DFT results

Calculations on a Ga atom (neighbours O at 1.85, 1.91, 1.93, 1.95 and 1.96 Å; nearest metal Ga at 2.94 Å; 2.54 Å from the defect) at interstitial H (charge +1; as a hydroxyl; nearest metals Ga at 2.5 Å, Ga at 2.6 Å, In at 2.7 Å, In at 3.0 Å and In at 3.0 Å) in a-In-Ga-O (cation ratio In:Ga = 1:1) with HSE06 on r2SCAN geometries (remark: such values missed their lab check; a learned potential made the glass) yield a quadrupole coupling C_Q of ⁷¹Ga of 7.3 MHz and a field-gradient asymmetry η of 0.89.
Calculations on a Ga atom (bonded to 4 O; 3.84 Å from the defect) at an O vacancy holding two H (charge +2; as one H on metal and a hydroxyl; the missing O was bonded to 3 In and 1 Zn; nearest metals In at 1.8 Å, Zn at 2.0 Å, In at 2.4 Å, In at 2.6 Å and Ga at 3.5 Å) in InGaZnO4 (amorphous) with r²SCAN (remark: such values missed their lab check; a learned potential made the glass; includes a lasting rearrangement of the glass; the sign means little, as η is near 1) yield a quadrupole coupling C_Q of ⁷¹Ga of 22.5 MHz and a field-gradient asymmetry η of 0.99.
With LAK on r2SCAN geometries, we obtain for a Ga atom (bonded to 4 O at 1.81 to 1.86 Å) in amorphous multicomponent oxide with In, Ga and Zn cations in a mole ratio of 2:2:1 (sample 8, generated by quenching, no defect introduced) (remark: such values missed their lab check; a learned potential made the glass) a quadrupole coupling C_Q of ⁷¹Ga of 10.4 MHz.
With r²SCAN, we obtain for a Ga atom (bonded to 4 O at 1.80 to 1.89 Å) in Ga2O3 (amorphous) (sample 4, generated by quenching, no defect introduced) (remark: such values missed their lab check; a learned potential made the glass) a quadrupole coupling C_Q of ⁷¹Ga of -11.2 MHz and a field-gradient asymmetry η of 0.07.